First-principles data

Crystal	System	Method	Remark	Electron affinity [eV]
BrHf2IN2	two-dimensional crystal, parallel-stacked bilayer, I on top of Hf	HSE06@PBE	doubtful	4.30
Bi2SeTe2	two-dimensional crystal, bilayer, 180° twist, Te on top of Se	revPBE+D3(BJ)	doubtful	4.90
MgCl2 (magnesium chloride)	two-dimensional crystal, double layer, interlayer rotation 180°, Cl–Cl eclipsed across the interface	PBE+D4	-	2.27
SSeW	two-dimensional crystal	PBE+D3(BJ)	doubtful	3.97